DFT results

With r2SCAN, we obtain for germanium-site aluminum (9-fold site) in Sc3Pd2Ge4 [C2/m] (1 in 12) a unit-cell parameter a of 10.52 Å, a unit-cell parameter b of 4.103 Å, a c-axis lattice parameter of 7.952 Å, an average distance from the dopant site to its 9 nearest neighbors of 2.783 Å and a relative change in mean atomic volume of 0.296 %.
With r2SCAN, we obtain for Y2TaPd9 [P4/mmm] a unit-cell parameter a of 4.036 Å and a c-axis lattice parameter of 12.12 Å.
With r2SCAN, we obtain for selenium-site phosphorus (site 3 of 3) in ordered CdSe0.75Te0.25 [R3m] (1 in 12) a unit-cell parameter a of 4.381 Å, a c-axis lattice parameter of 43.45 Å, an average distance from the dopant site to its 4 nearest neighbors of 2.510 Å and a relative change in mean atomic volume of -0.902 %.
With PBEsol, we obtain for Nd2Ru2O7 [I41/amd] a unit-cell parameter a of 7.216 Å and a c-axis lattice parameter of 10.21 Å.
With PBEsol, we obtain for RbVSe2 [Fddd] a unit-cell parameter a of 5.695 Å, a unit-cell parameter b of 13.46 Å and a c-axis lattice parameter of 24.38 Å.
With r2SCAN, we obtain for zinc-site gallium in YRuZn2 [I4/mmm] (1 in 16) a unit-cell parameter a of 4.055 Å, a c-axis lattice parameter of 8.171 Å, an average distance from the dopant site to its 12 nearest neighbors of 2.870 Å and a relative change in mean atomic volume of 0.280 %.
Calculations on copper-site silver (site 3 of 3) in PdCu6 [R-3m] (1 in 24) with r2SCAN yield a unit-cell parameter a of 4.100 Å, a c-axis lattice parameter of 17.65 Å, an average distance from the dopant site to its 14 nearest neighbors of 2.725 Å and a relative change in mean atomic volume of 1.665 %.
Calculations on Ba substituting for Zr in ZrO2 [Pca21] (1 in 16) with HSE06 yield a unit-cell parameter a of 5.319 Å, a unit-cell parameter b of 5.105 Å, a c-axis lattice parameter of 5.170 Å, an average distance from the dopant site to its 7 nearest neighbors of 2.612 Å and a relative change in mean atomic volume of 3.635 %.
Calculations on FrRb2Ag3Sb2 [R-3m] with r2SCAN yield a unit-cell parameter a of 6.492 Å and a c-axis lattice parameter of 23.24 Å.
With PBEsol, we obtain for Si substituting for As (site 1 of 2) in Co2As [P-62m] (1 in 9) a unit-cell parameter a of 5.890 Å, a c-axis lattice parameter of 3.461 Å, an average distance from the dopant site to its 9 nearest neighbors of 2.288 Å and a relative change in mean atomic volume of -0.731 %.
Calculations on GaAl4P4As [Cm] with HSE06 yield a unit-cell parameter a of 12.92 Å, a unit-cell parameter b of 3.896 Å, a c-axis lattice parameter of 9.542 Å, a density ρ of 2.991 g/cc, a mean NN distance of 2.375 Å and a lattice parameter β (conventional cell) of 119.5 degrees.
Calculations on ScNbRuRh [F-43m] with r2SCAN yield a unit-cell parameter a of 6.359 Å, a density ρ of 8.831 g/cc, a mean NN distance of 2.753 Å and a minimum nearest-neighbour distance of 2.753 Å.